## Ca2Ru3O8 in C2/m, (31-1) surface
r²SCAN results
surface energy: 1.11 J/m2

## Hg3CdTe4 in P-43m, (210) surface
r2SCAN+rVV10 results
surface energy: 0.29 J/m2

## GaPSe₂S₂ in P222, (011) face
r²SCAN results
remark: perhaps lowered by a distortion
surface energy: 0.25 J/m2

## Mn2Fe3 in C2/c, (22-1) surface
r²SCAN results
remark: perhaps lowered by a distortion
surface energy: 1.84 J/m2

## Ga₂TeSe₂ in I4₁md, (100) face
r2SCAN+rVV10 results
surface energy: 0.61 J/m2

## BaYSi₄N₇ in P6₃mc, (101̄2) face
r²SCAN results
remark: may be polar
surface energy: 2.09 J/m2

## MgNi3P2 in C2/m, (11-3) surface, no spin
r²SCAN results
surface energy: 1.17 J/m2

## Mn₃Fe₂₀B₆ in Fm3̄m, (110) face
r²SCAN results
surface energy: 2.51 J/m2

## HgZnTe2 in I-42d, (102) surface
r2SCAN+rVV10 results
surface energy: 0.34 J/m2

## RbH₂I₃O₉ in P1, (101̄) face
r2SCAN+rVV10 results
surface energy: 0.41 J/m2

## Ta₃AlC in Cmcm, (131) face
r²SCAN results
surface energy: 2.75 J/m2

## Hf₃Si₂ in P4/mbm, (310) face
r²SCAN results
surface energy: 2.29 J/m2

## orthorhombic triiron boride in Pnma, (110) face
r²SCAN results
surface energy: 2.65 J/m2

## gamma-titanium monoaluminide, (101) face
r²SCAN results
surface energy: 1.80 J/m2

## NbMn₂ in P6₃/mmc, (112̄0) face
r²SCAN results
surface energy: 2.22 J/m2

## perovskite-type PrRh₃B, (100) face
r²SCAN results
surface energy: 2.01 J/m2

## Zr3Al2O in P4132, (520) surface
r²SCAN results
surface energy: 1.93 J/m2

## CaBe2Te3 in Imm2, (312) surface
r²SCAN results
surface energy: 0.28 J/m2

## Fe₁₃Ge₂ in P1̄, (100) face
r²SCAN results
surface energy: 2.11 J/m2

## CsMnH3 in P63/mmc, (21-30) surface
r²SCAN results
surface energy: 0.27 J/m2

## Hf₄CN in I4₁md, (100) face
r²SCAN results
surface energy: 2.42 J/m2

## Cd2SeS in P3m1, (11-20) surface
r2SCAN+rVV10 results
surface energy: 0.47 J/m2

## Ta₅Ga₂C₃ in R3̄m, (0001) face
r²SCAN results
surface energy: 2.51 J/m2

## pseudowollastonite-type strontium metagermanate, (111̄) face
r²SCAN results
surface energy: 0.76 J/m2